Simulation summary

Within DFT-LDA, KMgBi [P4/nmm, tetragonal] (at 8 GPa) is found to have a volume of 26 Å³/atom. BaCu4As2 [Cmmm] (+1.2% biaxial strain in the (100) plane) was studied in DFT (PBEsol) (remark: without LO-TO splitting), where its highest zone-center phonon frequency equals 260 cm-1.